formula & space group & system & functional & result \\
\hline
In4Al2N3Sb3 & P3m1 & at 0.5 GPa & rev-vdW-DF2 & N(E) within ~0.4 eV of EF 0.364 states/eV per atom \\
Au-Cu compound Au3Cu2 & P-3m1 & +2.4% uniaxial strain along [11-20] & r2SCAN meta-GGA & V/N 16.4 Å3/atom \\